Simulation summary

wurtzite gallium nitride, Be–Mn defect pair (Be(Ga)–Mn(Ga)), charge +1, spin 1, about Cs symmetry, nucleus: Ga with 4 N at 1.93 to 2.03 Å, 3.22 Å from the atom with the most spin, mean of 2 alike / HSE (remark: the isotropic part lacks core polarization) / gallium-69 contact hyperfine constant 22.7 MHz / axial hyperfine coupling constant b of ⁶⁹Ga (with A∥ = a + 2b) 1.38 MHz
zinc-blende gallium phosphide, substitutional Os on the Ga site, charge 0, spin 1/2, about C3v symmetry, nucleus: Ga with 4 P at 2.36 to 2.40 Å, 3.82 Å from the atom with the most spin, mean of 6 alike / r²SCAN on HSE06 geometries (remark: the isotropic part lacks core polarization; in a test radical the isotropic part was over 25% off the all-electron value) / gallium-69 contact hyperfine constant 27.9 MHz / axial hyperfine coupling constant b of ⁶⁹Ga (with A∥ = a + 2b) 1.44 MHz
beta-gallium oxide, substitutional W on the Ga site, charge 0, spin 3/2, on the Ga site with 6 O at a mean 2.00 Å, about Cs symmetry, nucleus: Ga with 4 O at 1.83 to 1.86 Å, 3.36 Å from the atom with the most spin, mean of 2 alike / r²SCAN on HSE06 geometries (remark: the isotropic part lacks core polarization; in a test radical the isotropic part was over 25% off the all-electron value) / gallium-69 contact hyperfine constant 33.4 MHz / axial hyperfine coupling constant b of ⁶⁹Ga (with A∥ = a + 2b) 0.88 MHz
zinc-blende gallium arsenide (space group F-43m), Co in an interstitial position, charge +1, spin 1, about Td symmetry, nucleus: Ga with 4 As at 2.45 to 2.47 Å, 4.71 Å from the atom with the most spin, mean of 12 alike / PBEsol on HSE06 geometries (remark: the isotropic part lacks core polarization) / gallium-69 contact hyperfine constant 11.8 MHz / axial hyperfine coupling constant b of ⁶⁹Ga (with A∥ = a + 2b) 1.22 MHz